Simulation summary

Task: estimate the PBEsol result for Ga2AlSb3 [Cm, monoclinic].
Answer: calculated largest spacing between adjacent energy levels near the Fermi level 0.218 eV and calculated HOMO-LUMO energy gap ΔE_HL 0.218 eV

Q: What does MACE-MPA-0 (machine-learned potential) give for ZrNi3Zn2 [P-3m1, trigonal]?
A: The frequency of the lowest Γ-point optical mode (negative values denote imaginary frequencies) is 50.99 cm-1.

Q: What does r2SCAN+SOC give for a sulfur dopant on a chlorine site (S_Cl) in Sr3SiCl2 [C2/m, monoclinic] (1 out of 10)?
A: The ΔE_sub is -0.27 eV.

Q: What does PBEsol give for PdCuAl2 [Fm-3m, cubic]?
A: The DOS near E_F (about ±0.2 eV) is 0.206 states/eV per atom and the average v_F is 11.87 10⁵ m/s.

Task: estimate the r2SCAN result for Cs2Ga2AsPO [Cm, monoclinic].
Answer: electron effective mass 0.32 m₀

Q: What does r2SCAN give for the (010) facet of Ga2PSb [Cm, monoclinic] (4.1 Å thick)?
A: The surface energy σ is 0.50 J/m2.

Q: What does HSE06 give for the (11-20) facet of LaTlSSe [R3m, rhombohedral] (4.3 Å thick)?
A: The electron affinity χ is 2.19 eV.

Task: estimate the PBEsol result for the (010) facet of YIrSi [Pnma, orthorhombic] (6.3 Å thick).
Answer: E_vac − E_F 3.97 eV

Task: estimate the TM result for a zinc dopant on an aluminum site (Zn_Al) (site 1 of 3) in PtCuAl6 [Pmmm, orthorhombic] (1 out of 24) (remark: doubtful: the cell isn't fully relaxed).
Answer: ΔE_sub 0.28 eV

Task: estimate the vdW-DF2 result for the (11-20) facet of PbSnTe2 [R3m, rhombohedral] (4.4 Å thick).
Answer: electron affinity χ 4.29 eV

Task: estimate the r2SCAN result for a cadmium dopant on an indium site (Cd_In) (next to 4 Sb) in In2Al2AsSb3 [Pm, monoclinic] (1 out of 8).
Answer: unit cell dimension a 7.235 angstrom, cell length b 4.336 angstrom, lattice constant c 7.688 angstrom, ⟨d⟩ from the doped site to its 4 NNs 2.768 angstrom and lattice volume change on a per-atom basis -0.425 %

Q: What does PBEsol give for a scandium dopant on a silver site (Sc_Ag) in L1₂-ordered Pt3Ag (1 out of 8)?
A: The DOS near E_F (about ±0.4 eV) is 0.842 states/eV per atom.

Task: estimate the r2SCAN+D3(BJ)-ATM result for Pd substituting for Ge in thortveitite-type Sc2Ge2O7 [C2/m] (1 in 6).
Answer: calculated HOMO-LUMO energy gap ΔE_HL 0.760 eV

Task: estimate the r2SCAN result for the (100) facet of ScNi2P2 [I4/mmm, tetragonal] (5.6 Å thick).
Answer: E_vac − E_F 4.35 eV

Q: What does PBEsol give for the (0001) facet of Bi3Se3O [P63/m, hexagonal] (15.1 Å thick)?
A: The E_vac − E_F is 3.53 eV.

Q: What does r2SCAN give for Al substituting for Hg (3-fold site) in Cs2Hg3Sn2S8 [P-1] (1 in 6)?
A: The calculated largest spacing between adjacent energy levels near the Fermi level is 1.797 eV and the calculated HOMO-LUMO energy gap ΔE_HL is 0.000 eV.